- Cu4Ni5 (No. 139): r²SCAN Js 0.31 T, spin polarization P at the Fermi energy -65 %